| formula | system | method | remark | result |
|---|---|---|---|---|
| iPrOH adsorbed on Si(100)-(2×1), with one Cl on each dimer atom | coverage 0.85 per nm², intact | r²SCAN+rVV10 | not checked against measurements | adsorption energy, defined as E(adsorbate/surface) − E(surface) − E(free adsorbate) -0.29 eV |
| first transition state in the aqueous oxidation of the Si-Si bond of Si(SiH3)2(OH)-SiH3 (a cluster model of silicon) by HO2⁻ | no further explicit waters, etchant at 1 mol/L, multistep oxidation; at this point: Si-O forms and H transfer | ωB97M-V/SMD//B3LYP-D4 | - | Wiberg bond index (WBI) for the Si-Si bond to the departing group 0.95; intrinsic atomic orbital (IAO) charge on the Si center 0.55 e; IAO charge q(Si) of the leaving atom 0.35 e; Wiberg index for the partially formed Si-O bond 0.06 |
| gaseous AlMe2F | name: fluorodimethylaluminium | ωB97X-D3(BJ) | - | ZPE 2.006 eV |
| gas-phase reaction ZnH(vinyl) → ZnH2 + C2H2 | - | transition-state theory on ωB97M-V//PBE0-D3(BJ) | not checked against measurements | log10 of the first-order rate coefficient at the high-pressure limit, in s⁻¹, at 200 °C -12.3; log10 of the first-order rate coefficient at the high-pressure limit, in s⁻¹, at 300 °C -7.8; log10 of the first-order rate coefficient at the high-pressure limit, in s⁻¹, at 400 °C -4.6 |